DFT results

Li2Ta4O11 (R-3c) by DFT (r2SCAN) → elastic constant (C11) 235 GPa, elastic constant (C12) 195 GPa, elastic constant (C13) 92.4 GPa, elastic constant (C33) 302 GPa, elastic constant (C44) 95.4 GPa, elastic constant (C14) -9.6 GPa
Hf₄CAs₂N (P3̄m1) by DFT (r2SCAN) → elastic constant (C11) 305 GPa, elastic constant (C12) 101 GPa, elastic constant (C13) 126 GPa, elastic constant (C33) 359 GPa, elastic constant (C44) 158 GPa, elastic constant (C14) 0.1 GPa
Mg₃Pd₄In (I4/mmm) by DFT (r2SCAN) → elastic constant (C11) 179 GPa, elastic constant (C12) 49.2 GPa, elastic constant (C13) 107 GPa, elastic constant (C33) 125 GPa, elastic constant (C44) 65.4 GPa, elastic constant (C66) 6.5 GPa
YSc₂Ni₉ (R3̄m) by DFT (r2SCAN) → elastic constant (C11) 256 GPa, elastic constant (C12) 121 GPa, elastic constant (C13) 103 GPa, elastic constant (C33) 287 GPa, elastic constant (C44) 64.3 GPa, elastic constant (C14) 13.1 GPa
C₂₄H₂₄I₂S₂Si₂ (P1̄) by r²SCAN+rVV10 → elastic constant (C45) 0.9 GPa, elastic constant (C46) 1.2 GPa, elastic constant (C56) 0.2 GPa
kutnahorite (CaMn(CO₃)₂) by r²SCAN+U → elastic constant (C15) -8.8 GPa
NaPd₃Ge₂ (Imma) by DFT (r2SCAN) → elastic constant (C44) 27.9 GPa, elastic constant (C55) 54.4 GPa, elastic constant (C66) 48.1 GPa
La3Ni2Cu4 (C2/m) by DFT (r2SCAN) → elastic constant (C46) 4.6 GPa